Y at the Ta position (Y(Ta)) in theta-tantalum(III) nitride (1-in-18 replacement) was studied in PET-MAD-S 1.6 (machine-learned potential), where its substitution energy E_sub equals -0.21 eV.
A 2D sheet of monoclinic VSnS2Se2 (Pm) (1 monolayer) was studied in r2SCAN+D3(BJ), where its net spin moment equals 0.19 μB/atom.
Within r²SCAN, neutral antisite Mn on the Sc sublattice (Mn(Sc)) in monoclinic Sc2MnNi2 (C2/m) (supercell size: 30 atoms, reference: pure elements) is found to have an E_form of 0.83 eV.
Neutral antisite Si on the Mg sublattice (Si(Mg)) in cubic MgRuCoSi (F-43m) (supercell size: 32 atoms, reference: pure elements) was studied in PET-OMat-S (machine-learned potential), where its E_form equals -1.80 eV.
Within r²SCAN, the (100) surface of Rh2InP (Pmmn) (5.3 Å film) is found to have a WF of 4.74 eV.
monoclinic La3Ru2Cu4 (C2/m) was studied in r2SCAN+SOC, where its E_form equals -0.12 eV/atom.
Within GFN1-xTB (tight binding), triclinic SnGe4CSi2 (P1) is found to have a mean atomic volume of 20.6 Å^3/atom.
Within HSE, Mg2MnCl6 (C2/m) (remark: doubtful) is found to have a conduction-band effective mass of 1.52 mₑ.